{"formula": "MgYScAl", "sg": "No. 216", "xc": "SevenNet-0 (machine-learned potential)", "formation enthalpy [eV per atom]": -0.28}
{"formula": "BeAg2SnSe4", "sg": "I-42m", "xc": "HSE", "calculated smallest direct gap [eV]": 0.745}
{"formula": "Ga₂AlB₂P₅", "sg": "No. 160", "xc": "TASK", "electron effective mass [mₑ]": 0.38}
{"formula": "HfSn₂SiO₈", "sg": "No. 35", "xc": "r²SCAN", "remark": "without LO-TO splitting", "highest phonon wavenumber at q = 0 (without LO–TO splitting) [cm⁻¹]": 828}
{"formula": "Nb₃W₂Mo₂", "sg": "No. 166", "xc": "r²SCAN", "cell volume per atom [Å³ per atom]": 16.6}
{"formula": "Sr₂FeAgO₆", "sg": "No. 148", "xc": "GGA-PBEsol", "cell volume per atom [Å³ per atom]": 12.0}
{"formula": "Na₆S₂Se", "sg": "No. 139", "xc": "GGA-PBEsol", "remark": "doubtful", "hole eff. mass (directional harmonic avg.) [mₑ]": 0.944}
{"formula": "AtCl₃", "sg": "No. 36", "case": "sheared by +3.6% between the [100] and [001] axes", "xc": "r2SCAN+D3(BJ)", "remark": "without LO-TO splitting", "highest phonon wavenumber at q = 0 (without LO–TO splitting) [cm⁻¹]": 319}
{"formula": "Cu3InC", "sg": "Pm-3m", "case": "on the lattice of Ni3InC", "xc": "HSE", "calculated energy band gap [eV]": 0.00}
{"formula": "TaNbCN", "sg": "No. 186", "xc": "GGA-PBEsol", "remark": "without LO-TO splitting", "highest phonon wavenumber at q = 0 (without LO–TO splitting) [cm⁻¹]": 738}
{"formula": "Ca₃Tl₃SeS₂Cl₃", "sg": "No. 8", "xc": "HSE", "calculated smallest direct gap [eV]": 3.545}
{"formula": "Zr4NiPd", "sg": "I422", "xc": "MACE-MPA-0 (machine-learned potential)", "lowest optical-branch frequency at the BZ center (negative for an imaginary mode) [cm⁻¹]": 76.94}
{"formula": "In₃AlN₃Sb", "sg": "No. 156", "xc": "rMS-RPBEl", "density of electronic states g(E) within roughly 0.2 eV on either side of the Fermi level [states/eV per atom]": 0.119}
{"formula": "In₂GaAlAs₄", "sg": "No. 82", "xc": "r2SCAN0", "calculated smallest direct gap [eV]": 2.034}
{"formula": "Fe4ZrSi3", "sg": "P4/mmm", "xc": "r²SCAN", "calculated energy band gap [eV]": 0.00}
{"formula": "Li2GeTe3", "sg": "Imm2", "xc": "HSE", "calculated energy band gap [eV]": 0.61}
{"formula": "Mg₃Hf₂", "sg": "No. 166", "xc": "LDA", "cell volume per atom [Å³ per atom]": 21.4}
{"formula": "ZnSnBr₆", "sg": "No. 148", "xc": "DSH", "calculated smallest direct gap [eV]": 2.432}
{"formula": "RbNa₂SbSeS₃", "sg": "No. 8", "case": "fixed CsNa₂SbSeS₃ cell", "xc": "r²SCAN", "lowest optical-branch frequency at the BZ center (negative for an imaginary mode) [cm⁻¹]": 55.91, "relative permittivity ε_r (electronic contribution, averaged over directions)": 3.612, "long-wavelength refractive index n_∞ averaged over polarisation directions": 1.901}
{"formula": "Co3ZnAl2", "sg": "P4/mmm", "xc": "PET-OMat-S (machine-learned potential)", "formation enthalpy [eV per atom]": -0.41}
{"formula": "InAu2Bi", "sg": "Pm", "case": "at 8 GPa", "xc": "GGA-PBEsol", "remark": "without LO-TO splitting", "highest phonon wavenumber at q = 0 (without LO–TO splitting) [cm⁻¹]": 148}
{"formula": "MgYPt₂", "sg": "No. 123", "xc": "HSE", "cell volume per atom [Å³ per atom]": 18.5}
{"formula": "InGa₂AlSb₄", "sg": "No. 82", "case": "+1% strain applied along the [110] axis", "xc": "r2SCAN+SOC", "E_strained − E_unstrained [meV per atom]": 0.741, "uniaxial stress (tension positive) [GPa]": 0.776}
{"formula": "CaTa₂O₆", "sg": "No. 123", "xc": "GGA-PBEsol", "polycrystalline shear modulus in the Voigt-Reuss-Hill approximation [GPa]": 96.02, "VRH Young's modulus [GPa]": 250.3, "elastic constant C11 [GPa]": 449.7, "elastic constant C12 [GPa]": 58.07, "elastic constant C13 [GPa]": 106.9}
{"formula": "V₂Pt₃Ir₃", "sg": "No. 187", "xc": "PET-MAD-S 1.6 (machine-learned potential)", "polycrystalline shear modulus in the Voigt-Reuss-Hill approximation [GPa]": 154.5, "VRH Young's modulus [GPa]": 391.8, "elastic constant C11 [GPa]": 495.5, "elastic constant C12 [GPa]": 147.8, "elastic constant C13 [GPa]": 174.5, "elastic constant C33 [GPa]": 555.7}
{"formula": "Fe₂NiPd", "sg": "No. 65", "xc": "PET-OMat-S (machine-learned potential)", "formation enthalpy [eV per atom]": -0.02}
{"formula": "Hf2TaC3", "sg": "I4/mmm", "xc": "r²SCAN", "ρ × λ parallel to the c axis [10⁻¹⁶ Ω m²]": 12.71}
{"formula": "double perovskite Sr₂AlNbO₆", "case": "(111) biaxial strain, ε_∥ = +3%, ε_⊥ = 0", "xc": "HSE", "average nearest-neighbour interatomic distance [angstrom]": 2.129, "minimum first-shell distance around Nb [angstrom]": 1.998, "longest center-to-vertex distance in the Nb coordination polyhedron [angstrom]": 1.998}
{"formula": "InAl₃P₃Sb", "sg": "No. 25", "case": "(001) biaxial strain, ε_∥ = +3%, ε_⊥ = 0", "xc": "GGA-PBEsol", "lowest optical-branch frequency at the BZ center (negative for an imaginary mode) [cm⁻¹]": 63.83}
{"formula": "CrReFeAl", "sg": "No. 47", "xc": "HSE", "calculated energy band gap [eV]": 0.00}
{"formula": "Ga₄Al₂N₄SbP", "sg": "No. 8", "xc": "r²SCAN", "remark": "without LO-TO splitting", "highest phonon wavenumber at q = 0 (without LO–TO splitting) [cm⁻¹]": 663}
{"formula": "CuBiSe₂", "sg": "No. 160", "xc": "PET-OMat-S (machine-learned potential)", "formation enthalpy [eV per atom]": -0.21, "measured": "CuBiSe2 (phase not stated): formation enthalpy -105.9 kJ/mol (298 K, EMF)"}